With r²SCAN, we obtain for monoclinic CuWO4 (P2_1/c, #14) a formation enthalpy of -1.71 eV per atom. Experimentally, CuWO4 (P-1) has a formation enthalpy of -1105 kJ/mol (298 K).

Calculations on tetragonal BaSr2CaAg (P4/mmm, #123) with r²SCAN yield a formation enthalpy of -0.09 eV per atom.

Calculations on monoclinic VO(PO4) (C2/c, #15) with r²SCAN yield a formation enthalpy of -2.36 eV per atom. As measured, VO(PO4) (phase not stated) has a formation enthalpy of -1658.5 kJ/mol (298 K).

With r²SCAN, we obtain for triclinic Fe5Ni4Cu (P-1, #2) a formation enthalpy of -0.02 eV per atom.